r²SCAN gives RhSnSbO6 (space group P42nm) a volume of 11.5 A^3/atom.
r²SCAN gives CePr3Pm2N6 (space group C2/m) a color coordinate L* of 59, an a* value of -3, a CIELAB b* of -2 and a C*ab of 4.
r²SCAN predicts that Ba₂MnS₆Ti (space group R3̄m) has a mean Bader charge on barium atoms of 1.55 e, a mean Bader charge on manganese atoms of 1.35 e, a mean Bader charge on titanium atoms of 1.84 e and a mean Bader charge on sulfur atoms of -1.05 e.
r²SCAN gives Li₄P₂O₈·4H₂O (space group P2₁/c) an average electron effective mass of 8.50 m_e.
r²SCAN gives LaNi4P2 (space group P42/mnm) a bulk resistivity times mean free path along the axis where the product is largest of 17.5 ×10⁻¹⁶ Ω m².
r²SCAN gives CaCu3Ga2Ta2O12 (space group Pn-3) a Pugh's ratio B/G of 1.99, a vl of 7.06 km s⁻¹, a transverse acoustic velocity of 3.88 km s⁻¹, a Debye velocity of 4.32 km s⁻¹, a θD of 590 K and a glass limit of κ_lat of 1.7 W/(m·K).
r²SCAN predicts that Ga₂La₅Pd (space group Pbam) has a g(EF) of 1.02 per eV per atom.
r²SCAN gives In₃Rb₂ (space group I4/mmm) a Rb 4p orbital occupancy per atom of 6.0, a mean energy of the filled rubidium 4p states measured from the valence band edge of -12.97 eV, an In 5s orbital occupancy per atom of 1.2, a mean energy of the filled indium 5s states measured from the valence band edge of -5.12 eV, an In 5p orbital occupancy per atom of 2.3 and a mean energy of the filled indium 5p states measured from the valence band edge of -2.09 eV.